- HF/(2×2)-O/Ir(111) with a quarter monolayer of fcc-site O, non-dissociative adsorption, θ = 0.98 nm⁻²: r²SCAN+rVV10 (remark: at best metastable, as a reacted form is lower in r2SCAN+rVV10) net charge of the adsorbed species by Bader partitioning 0.01 e, ΔWF on adsorption -0.05 eV
- non-crystalline In$_2$O$_3$, In atom (neighbours O at 2.09, 2.12, 2.14, 2.17 and 2.20 Å; nearest metal In at 3.09 Å; 2.15 Å from the defect) at an O vacancy (charge +2; the missing O was bonded to 3 In; nearest metals In at 2.2 Å, In at 2.6 Å, In at 2.7 Å, In at 3.4 Å and In at 3.7 Å): r2SCAN meta-GGA (remark: not checked against measurements; a learned potential made the glass; includes a lasting rearrangement of the glass; without the cell's charged background, about 0.2 eV higher per unit of positive charge; with the core hole its sign may differ) initial-state indium 1s core-electron binding energy minus its mean value in the film without defects 0.77 eV, change in the atom's initial-state In 1s binding energy on introducing the defect 0.41 eV
- non-crystalline InGaZnO$_4$ formed by cooling at 270 kelvin per picosecond, In atom (with a share of the trapped electrons; neighbours O at 2.22, 2.25, 2.25, 2.28 and 2.30 Å; nearest metal Ga at 2.92 Å; 1.92 Å from the defect) at an O vacancy (charge 0; the missing O was bonded to 1 In, 1 Ga and 2 Zn; nearest metals Ga at 1.5 Å, In at 1.9 Å, Zn at 2.2 Å, Zn at 2.5 Å and In at 3.5 Å): r²SCAN ΔSCF (remark: not checked against measurements; a learned potential made the glass) E$_B$(In 3d) − ⟨E$_B$(In 3d, defect-free film)⟩ -0.13 eV
- OH on θ-TaN(0001) with a full NH layer in place of the next N layer, non-dissociative adsorption, θ = 1.12 nm⁻²: rev-vdW-DF2 (remark: not checked against measurements; an idealized termination; at best metastable, as a reacted form is lower in r2SCAN+rVV10; a bond of the surface opens) E$_{ad}$ (negative values indicate attraction to the surface) -2.19 eV